Crystal; Symmetry; Case; Method; Remark; Result
vitreous Zr₂Al₂O₇; -; one Ne atom, at one cell's bottleneck, in a ring of 2 Al, 3 Zr and 5 O atoms, centred 1.5 Å from the nearest atom of the undisturbed glass, closest contact Ne to O 2.22 Å; r2SCAN on r2SCAN+rVV10 geometries; "not checked against measurements; a learned potential made the glass; bonds of the glass change"; "E_a for permeation (highest transition state on the easiest route through the glass vs. the free gas) 3.43 eV; percolation barrier for diffusion through the glass, measured from the deepest site 2.39 eV"
bare monoclinic HfO2(-111); -; "F atom (bonded to Si; F-Si 1.58 Å) of intact adsorbed SiF4, coverage 0.76 per nm²"; r2SCAN ΔSCF on r2SCAN+rVV10 geometries; "not checked against measurements; at best metastable, as a reacted form is lower"; "F 1s XPS chemical shift referenced to the F atom bonded to Si in the free SiF₄ molecule -2.98 eV; initial-state contribution to the F 1s core-level shift relative to F bonded to Si in gas-phase SiF₄ -1.65 eV; final-state term of ΔBE(F 1s) vs. gas-phase SiF₄ (reference F bonded to Si) -1.33 eV"
amorphous GeSe; -; reaction Ge-Se + HF → Ge-F + H-Se of one molecule with one Ge-Se bond, at one 2.37 Å bond picked for a low transition state, with the attacked Ge bonded to 2 Se and 2 Ge, and the leaving Se to 2 Ge at an angle of 113° to the bond; transition-state theory on r2SCAN+rVV10; "not checked against measurements; a learned potential made the glass; other bonds change too; the highest of 2 saddles; the attacked bond doesn't fully break; no tunnelling or back reaction"; "log₁₀ A (pre-exponential factor A in s⁻¹, with zero-point correction, 25 °C) 13.8; log₁₀ of the elementary-step rate constant in s⁻¹ once the molecule has reached the bond, at 400 °C 9.1; decadic logarithm of the rate in s⁻¹, normalised per bond, with the dissolved molecules in equilibrium with 1 bar of gas at 400 °C 4.9; log₁₀ A (pre-exponential factor A in s⁻¹, with zero-point correction, 400 °C) 13.3; log₁₀ of the elementary-step rate constant in s⁻¹ once the molecule has reached the bond, at 900 °C 10.8; decadic logarithm of the rate in s⁻¹, normalised per bond, with the dissolved molecules in equilibrium with 1 bar of gas at 900 °C 5.6"
HF₂⁻ attack on a Ge(OH)₃-OGe(OH)₃ cluster representing GeO₂ with Ge–O bond rupture in aqueous medium; -; 2 further explicit waters, etchant at 1 mol/L, associative path; ωB97M-V/SMD//B3LYP-D4; "this method missed its lab check; the change with temperature is unreliable"; "effective activation Gibbs energy at 80 °C (maximum rise above the lowest preceding minimum, reactants included) 22.7 kJ mol⁻¹; log10 of the reaction rate per bond in 1/s from the Eyring equation at 80 °C with 1 M etchant 9.5"
titanium at the Σ5 (210)[001] symmetric tilt grain boundary in bcc tungsten; -; one solute atom per 0.90 nm²; r2SCAN; only its sign was checked against measurements; "Rice-Wang change in cleavage work per impurity atom (negative when embrittling), impurity at its minimum-energy site on either cleaved surface -0.69 eV; areal change in separation energy caused by the solute, for the most favorable site on either fracture surface -0.12 J m-2"
diamond-cubic Ge; Fd3̄m, cubic; tungsten on a lattice site, net spin 2 μB at charge 0 and 1 μB at charge -1; HISS; "the spin is unsure; such values missed their lab check"; "E_abs for electron photoemission to the conduction band from q = -1 (vertical) 0.16 eV; E_em^vert (h⁺ capture, initial q = -1) 0.91 eV; Franck-Condon photoionization energy for hole release from charge 0 1.02 eV"
aqueous oxidation of the Si-H bond of SiH(GeH₃)₂-H (a SiGe cluster model) by H₂O₂ with HF; -; 3 further explicit waters, etchant at 1 mol/L, its parts already together, an alternative to the lowest path found, one-step oxidation; ωB97M-V/C-PCM//B3LYP-D4; this method missed its lab check; effective activation Gibbs energy at 25 °C (maximum rise above the lowest preceding minimum, reactants included) 164.6 kJ mol⁻¹
isolated Fe adatom on H-terminated Si(100)-(2×1) (one H per dimer atom); -; -; PBEsol; "the same calculation in r2SCAN+rVV10 missed its lab check on metal adatoms; the adatom is metastable, as it's lower once it enters or rearranges the surface; it lies within the top layers, so is no ordinary adatom"; E_ad, free-atom reference (negative for exothermic adsorption) -4.102 eV